Formula	Symmetry	System	Theory	Remark	Result
CuRh5Sc2B2	P4/mbm, #127	neutral point defect Sc_{Rh} (4-fold site), 40-atom supercell	r²SCAN	-	electronic density of states near the Fermi level (within about 0.4 eV) 0.440 states/eV per atom
PtPdSi	Pm	Cu substituting for Pt (site 1 of 3), 1 in 12	PBEsol	-	electronic density of states near the Fermi level (within about 0.4 eV) 0.181 states/eV per atom
AlZr3S	Cmcm, #63	neutral point defect Al_{Zr} (15-fold site), 30-atom supercell	optB88-vdW	-	electronic density of states near the Fermi level (within about 0.4 eV) 0.667 states/eV per atom
IrV2WO8	Imm2, #44	-	HSE06	-	electronic density of states near the Fermi level (within about 0.4 eV) 0.003 states/eV per atom; largest local spin magnetic moment μ_spin 1.525 μB
Ti5C3Si2	C2/m	-	rMS-RPBEl	-	electronic density of states near the Fermi level (within about 0.4 eV) 0.331 states/eV per atom
Mn2CuS4	I41/amd, #141	-	r²SCAN	-	electronic density of states near the Fermi level (within about 0.4 eV) 0.375 states/eV per atom; spin polarization around the Fermi energy 91.96 %; largest local spin magnetic moment μ_spin 3.649 μB
Fe2O3	R-3c	Ge substituting for Fe, 1 in 16	mBEEF	doubtful: the cells may be in different spin or electronic states, so their differences needn't come from the stated change	electronic density of states near the Fermi level (within about 0.4 eV) 0.320 states/eV per atom
HfZr2Sc3CoBi2	Amm2	-	r²SCAN	-	electronic density of states near the Fermi level (within about 0.4 eV) 0.795 states/eV per atom; mixing energy relative to Hf4Zr2CoBi2 and Zr2Sc4CoBi2 in the Amm2 structure 43.99 meV atom⁻¹
CsCl-type AlPd	-	point defect Au_{Pd}, sublattice concentration 1/16	LDA (VWN)	-	electronic density of states near the Fermi level (within about 0.4 eV) 0.330 states/eV per atom
Ga6HfSc	P4/mmm, #123	neutral point defect v_{Ga} (next to 8 Ga, 2 Hf and 2 Sc), 32-atom supercell	PBEsol	doubtful	electronic density of states near the Fermi level (within about 0.4 eV) 0.326 states/eV per atom
Pd5InSb	P4/mmm	Zn substituting for Pd (12-fold site), 1 in 20	r²SCAN	-	electronic density of states near the Fermi level (within about 0.4 eV) 0.316 states/eV per atom
Pd6Ba2SiP	R-3m, #166	neutral point defect C_{i}, 30-atom supercell	r²SCAN	-	electronic density of states near the Fermi level (within about 0.4 eV) 0.320 states/eV per atom
Zn5Y2Si	P21/m, #11	-	N12	-	electronic density of states near the Fermi level (within about 0.4 eV) 0.377 states/eV per atom
Al6NiCuRh4	C2/m, #12	-	PBEsol	doubtful: the cells may differ in a second way, such as a distortion that only some of them made, so their differences needn't come from the stated change	electronic density of states near the Fermi level (within about 0.4 eV) 0.389 states/eV per atom
Al2Cu3Pt2	R3m, #160	neutral point defect v_{Al} (next to 6 Al, 3 Cu and 3 Pt), 28-atom supercell	PBEsol	-	electronic density of states near the Fermi level (within about 0.4 eV) 0.446 states/eV per atom
Ba2Au5As3	P-4m2	neutral Kr interstitial, 30-atom cell	PBEsol	doubtful: it relaxed to a cell whose proportions differ from the given one's by over 8%	electronic density of states near the Fermi level (within about 0.4 eV) 0.325 states/eV per atom